* (10-14) FeCl2, reaction Fe* + 2 Cl* + 2 Hhfac(g) → Fe vacancy + Fe(hfac)2(g) + 2 HCl(g) at a top Fe atom (originally bonded to 5 Cl), 1.50 nm² cell: rev-vdW-DF2//r²SCAN+rVV10 (remark: r2SCAN+rVV10 missed its lab check on which materials etch; includes a rearrangement of the surface; its electronic state is in doubt; the vacancy's form may be peculiar to r2SCAN+rVV10) overall reaction energy per atom removed 0.71 eV
* clean MgO(100) surface with an adsorbed Re_4 cluster, lowest form found, unreacted with the surface: rev-vdW-DF2 (remark: the same calculation in r2SCAN+rVV10 missed its lab check) binding energy per atom against isolated adatoms (positive if bound) 3.31 eV, energy to detach one atom as an isolated adatom 5.16 eV, energy per atom relative to the bulk metal 3.82 eV, binding energy per atom against free atoms (positive if bound) 4.26 eV, energy to split into adsorbed clusters of 2 and 2 atoms 5.12 eV